Computed values

Formula  Space group  System  Method  Remark  Result  experimental value
SnZrSSe3  Pm  sheet, 2 layers  MS0  doubtful  ionization potential 6.21 eV  -
TiBaO3  C2/m  -  PBEsol+DMFT  -  largest lasting moment of a d shell in the paramagnet 0.000 μB; largest instantaneous moment of a d shell 1.208 μB  -
CuAgCdMg  F222  -  vdW-DF  doubtful: it includes the strain energy of another functional's geometry  energy of mixing from MgAg2Cu and MgCd2Cu in the I4/mmm structure -18.23 meV/atom  -
Bi3Ba2SbO8  Cm  -  MACE-MPA-0+D3(BJ) (machine-learned potential)  -  volume 21.3 Å³ per atom  -
InTa5  C2/m  vanadium substitutional on Ta (site 1 of 3), 1 in 20  MACE-MPA-0 (machine-learned potential)  -  substitution energy 0.00 eV  -
Ti2ZrN4  Cmcm  -  HSE06  -  density of states within about 0.4 eV of the Fermi level 0.031 states/eV per atom  -
NbRbI6  R-3  -  r²SCAN  doubtful  mean electron mass 1.20 electron masses  -
CuSiO3  Pmma  Fe substitutional on Cu (Fe(Cu)), 1 in 8  HSE06  not the ground state; doubtful: it includes the strain energy of another functional's geometry  substitution energy -1.38 eV  -
ZnPt3Ca2Si4  C222  -  HSEsol  -  density of states within about 0.4 eV of the Fermi level 0.316 states/eV per atom  -
Ge2Si  Pmm2  neutral Si vacancy (V(Si)) (site 3 of 4), 48-atom cell, Si-rich  PBEsol  -  defect formation energy 2.76 eV  -
Pd9VTi2  P4/mmm  neutral Pd on the vanadium site (Pd(V)), 48-atom cell, from the pure elements  r²SCAN  -  defect formation energy 0.69 eV  -
Zr5Sb3S  P63/mcm  -  PBEsol  -  density of states within about 0.4 eV of the Fermi level 0.542 states/eV per atom  -
Al3GaBAs5  Imm2  (100) surface plane, 5.8 Å film  HSE12s  -  computed band gap 0.00 eV  -
Cd2Mg4YLa  P4/mmm  -  SevenNet-0 (machine-learned potential)  -  bulk modulus 47 GPa  -
TiBi4  P4/mcc  (101) surface, 8.9 Å film  HSE06  doubtful: it includes the strain energy of another functional's geometry  surface energy 0.49 J/m²  -
AuTiZr2  P4/mmm  (110) surface plane, 4.4 Å film  HSE06  -  work function 3.96 eV  -
Sb2Se  P-3m1  neutral B at an interstitial site (B(i)), 36-atom cell, Sb-rich  MS1  doubtful: it includes the strain energy of another functional's geometry  defect formation energy 2.29 eV  -
WNiSrRaO6  F-43m  N substitutional on O (N(O)), 1 in 24  r2SCAN+rVV10  not the ground state; doubtful: the moment doesn't fit the electron count, so bands are partly filled on this k-mesh  net spin moment of the cell 7.667 μB; largest spin moment on one atom 1.738 μB  -
Cu3NiSc4  P4/mmm  (110) surface plane, 9.0 Å film  PBEsol  -  work function 3.49 eV  -
HgAg2GeS4  I-4  -  GW (G₀W₀@r2SCAN)  -  computed band gap 1.40 eV  -
cotunnite HfO2  -  Gd substitutional on Hf (Gd(Hf)), 25% Gd  PBEsol+SOC  -  net spin moment of the cell 5.966 μB; largest spin moment on one atom 6.682 μB; largest orbital moment on one atom, in size 0.017 μB  -
Rh3Mg2Si  Cmmm  (010) surface plane, 6.3 Å film  HSE06  -  density of states within about 0.2 eV of the Fermi level 0.196 states/eV per atom  -
hcp Au  P63/mmc  -  PBEsol+D3(BJ)  -  computed band gap 0.00 eV  Au (phase not stated): band gap 0 eV (a metal, no gap)
AlSb  P42/mnm  (110) surface plane, 13.3 Å film  PBEsol  -  ionization potential 4.94 eV  AlSb (F-43m): ionisation energy 5.22 eV (single crystal, (110) face, 2e+17 carriers per cm³, 300 K, p-type, photoemission threshold)